DFT results

* BaGaNi2 (P63/mmc): HSE06 hybrid DFT (remark: without LO-TO splitting) top optical phonon 237 cm⁻¹
* TiPdSi (P-62m): MACE-MPA-0 (machine-learned potential) (remark: without LO-TO splitting) top optical phonon 347 cm⁻¹
* CuPd2Zr (I4/mmm): EAM (force field) (remark: doubtful: it relaxed to a cell whose proportions differ from the given one's by over 8%; without LO-TO splitting) top optical phonon 227 cm⁻¹
* Na2UO4 (Cmmm): MACE-MPA-0 (machine-learned potential) (remark: without LO-TO splitting) top optical phonon 666 cm⁻¹
* Ag3La2Pt3 (Amm2): MACE-MPA-0 (machine-learned potential) (remark: without LO-TO splitting) top optical phonon 138 cm⁻¹
* NbAg2 (Immm): HSE06 hybrid DFT (remark: without LO-TO splitting) top optical phonon 173 cm⁻¹
* In3PdPt (P2/m): PET-OMat-S (machine-learned potential) (remark: without LO-TO splitting) top optical phonon 175 cm⁻¹
* NbAuGa (P63/mmc): DFT (PBEsol) (remark: without LO-TO splitting) top optical phonon 226 cm⁻¹
* SnGeP2 (I-42d): SevenNet-l3i5 (machine-learned potential) (remark: doubtful: it relaxed to a cell whose proportions differ from the given one's by over 8%; without LO-TO splitting) top optical phonon 325 cm⁻¹
* BGa2In3Sb6 (P3m1): PET-OMAD-S (machine-learned potential) (remark: without LO-TO splitting) top optical phonon 514 cm⁻¹
* CaMgAuSi2 (I-4m2): MACE-MPA-0 (machine-learned potential) (remark: without LO-TO splitting) top optical phonon 419 cm⁻¹
* Zr3Ir4Ge4 (Immm): PET-OMat-S (machine-learned potential) (remark: without LO-TO splitting) top optical phonon 292 cm⁻¹
* Ag2CdGeTe4 (I-42m): PET-OMAD-S (machine-learned potential) (remark: without LO-TO splitting) top optical phonon 215 cm⁻¹
* SiH8 (I-4m2), at 2 GPa: r2SCAN+D3(BJ) (remark: without LO-TO splitting) top optical phonon 4379 cm⁻¹
* TaSe5 (Cmcm): rVV10 (remark: without LO-TO splitting) top optical phonon 282 cm⁻¹
* Co2Hf2Zn (P4/mbm): PET-OMat-S (machine-learned potential) (remark: without LO-TO splitting) top optical phonon 237 cm⁻¹